Simulation summary

Task: estimate the r2SCAN result for Al on Ga's site next to interstitial O in InGaZnO4 [P2/m] (Ga and Zn ordered in rows, charge +2, C1 symmetry, local vibrational mode: the 2nd highest of 5) (remark: its lab check passed, but had no case like this).
Answer: mode frequency (harmonic) 784 cm^-1

Q: What does r2SCAN+rVV10 give for polar o-ZrO₂ with 6.25% of the cations replaced by Ge (film orientation (111), biaxial strain +1%, alloy model: one Zr₃₀Ge₂O₆₄ SQS, domain state: single, tensor axes: 1 = long axis, 3 = P direction from the fluorite reference)?
A: The electronic (clamped-ion) part of the piezoelectric coefficient e33 is 0.57 C m⁻², the internal-relaxation part of the piezoelectric stress coefficient e33 is -2.51 C m⁻² and the C33 at fixed internal atomic coordinates is 428 GPa.

Q: What does r2SCAN give for an interstitial O₂ molecule in a-InGaZnO of composition In:Ga:Zn = 2:1:3 (at a site next to a void, relaxing in charge state 0 to triplet O₂ with one O–Zn bond of 2.15 Å and the other O not bonded to any metal, Fermi level at the CBM, relative to O₂ gas) (remark: a learned potential made the glass; not checked against measurements, and a related check on crystals missed; without dispersion; one site in one model; in a larger cell the conduction band may take its electrons)?
A: The formation energy in charge state -2 is 0.67 eV.

Q: What does TASK on r2SCAN+rVV10 geometries give for a shorted capacitor of tetragonal (P4mm) PbTiO3 (001) between Ir-ended IrAl(001) electrodes (17 cation planes thick, ending in PbO, CsCl-type IrAl strained to fit the film, abrupt single-domain model) (remark: the same calculation in HSE06 missed its lab check; the electrode is strained by up to 8.3%; sensitive to the k-mesh)?
A: The electron SBH at the interface on the tail side of the polarization vector is 1.01 eV, the n-type SBH (polarization into the interface) is 0.91 eV, the hole Schottky barrier height with polarization pointing away from the interface is 1.53 eV and the p-type SBH (polarization into the interface) is 1.63 eV.

Q: What does rev-vdW-DF2 give for cyclo[CH₂CH₂CH₂CH₂CHCH]/MoSi₂(101̄1) (hexagonal, Si termination) (remark: this method missed its lab check on binding energies)?
A: The harmonic ΔG_ads at 200 °C, 10 Pa is -0.02 eV, the harmonic ΔG_ads at 300 °C, 10 Pa is 0.26 eV and the harmonic ΔG_ads at 400 °C, 10 Pa is 0.54 eV.

Q: What does r2SCAN+rVV10//rev-vdW-DF2 give for CCCC(a) → CCC(a) + C(a) on the ruthenium (0001) surface (remark: the same calculation in rev-vdW-DF2 missed its lab check)?
A: The activation energy from the adsorbed reactant is 1.05 eV.

Q: What does r2SCAN+rVV10 give for C_N at the 180° domain wall parallel to (101̄0) in hexagonal wurtzite AlN (zigzag IDB* under +2% biaxial strain normal to the polar axis, one defect in charge state -1 per 93 Å² of boundary) (remark: not checked against measurements; uncorrected for its images' field, which can attract the wall)?
A: The domain-wall binding energy of the defect (positive = bound) is 0.032 eV and the energy difference between the two domains (absolute value) is 0.000 eV.

Task: estimate the r2SCAN+rVV10 in VASP result for TiCl₄ on unterminated 4H-SiC(112̄0) (non-dissociative adsorption, θ = 0.93 nm⁻²) (remark: this method missed its lab check).
Answer: adsorbate binding energy E_b (more negative = stronger binding) -3.06 eV

Q: What does PBEsol give for the band of the bend of SiH bonded to three Si (4 modes per cell) at the reacting site after the step SbH3(g) → SbH2* + H* (at two bonded surface atoms (bare Si and bare Si)) on otherwise H-passivated (110) surface of Si (simulation cell of 1.3 nm²) (remark: the product may have lower forms)?
A: The ω_harm (intensity-weighted mean) is 590 cm^-1.

Q: What does transition-state theory on rev-vdW-DF2//r2SCAN+rVV10 give for the reaction N-H* + MoO2Cl2 → N-MoO2Cl* + HCl at a full inhibitor layer of dichlorodimethylsilane (bound by SiMe2Cl2 + H* → SiC2H6Cl* + HCl; 2.6 per nm²) on a-Si₃N₄ surface bearing 4.3 NH₂ groups and 4.3 NH groups per nm² (1.16 nm² surface unit cell, gas-phase pressure of 10 Pa) (remark: not checked against measurements; its edge-sharing tetrahedra may be unusually reactive; one patch of a glass that a learned potential made; the slab has a lower form; with estimated vibrations)?
A: The Arrhenius activation energy of the surface reaction starting from the adsorbed state at 400 °C is 1.23 eV, the log10[k(400 °C)/s⁻¹] for the adsorbed precursor state reacting is 4.0, the log10 of the rate constant of the reverse reaction in s⁻¹ at 400 °C is 9.7 and the log10 of the reactive sticking probability at 400 °C is -10.8.

Q: What does harmonic transition-state theory on r2SCAN+rVV10//rev-vdW-DF2 give for the reaction O2* → 2 O* on Ir(111) precovered with 1.9 (MeCp) per nm² (A = 1.61 nm²) (remark: the same calculation in rev-vdW-DF2 missed its lab check on clean surfaces' barriers)?
A: The log10(k_f/s⁻¹) at 200 °C is 11.3, the log10(k_f/s⁻¹) at 300 °C is 11.6, the log10(k_f/s⁻¹) at 400 °C is 11.9 and the log10 of the backward rate constant in site⁻¹ s⁻¹ at 300 °C and unit coverages is -10.1.

Task: estimate the RPBE on r2SCAN+rVV10 geometries result for an MFM capacitor at V = 0 (film: Pca21 Hf₀.₅Zr₀.₅O₂ (001), both electrodes: Mo (110)) (thickness 8 cation layers, ordered alloy, bcc-Mo strained to the film's in-plane lattice, single domain, abrupt interfaces, cubic fluorite as the polarization reference, top interface enriched by 1/6 O per outermost cation, polarization pointing up) (remark: not checked against measurements).
Answer: top-contact Schottky barrier for electrons minus that of the stoichiometric contact 0.13 eV